RhPtSb in Pnma, #62 by DFT (r2SCAN) → formation enthalpy -0.31 eV per atom